formula, symmetry, case, functional, remark, result
pseudomorphic Os overlayer on W(110), -, 2-monolayer film, r²SCAN+rVV10, -, "surface work function 5.21 eV; shortest distance between the first layer and substrate W atoms 2.68 Å; Bader atomic charge averaged over the first layer -0.20 e; magnitude of the Hirshfeld spin moment per top-layer atom 0.00 μB; top-layer d-band center, ε_d − E_F -1.69 eV"
pseudomorphic Pt overlayer on Ag(100), -, 2-monolayer film, r²SCAN+rVV10, -, "surface work function 5.83 eV; shortest distance between the first layer and substrate Ag atoms 2.84 Å; Bader atomic charge averaged over the first layer -0.10 e; magnitude of the Hirshfeld spin moment per top-layer atom 0.40 μB; top-layer d-band center, ε_d − E_F -2.14 eV"
cubic CoSi2, Fm-3m, "freestanding 1.12-nm-thick (111)-oriented thin film, 11-layer slab, Si-terminated on both sides, outermost Si–Si interlayer spacing 1.53 Å before relaxation", DFT (r2SCAN), this method missed its lab check on elements' work functions, Φ 5.73 eV
tetragonal MoSi2, I4/mmm, "isolated [100] nanowire with a diameter of 1.26 nm, made, 30 atoms/cell, cell formula Mo10Si20", RPBE on rescaled r²SCAN geometries, this method missed its lab check on elements' work functions, Φ 4.52 eV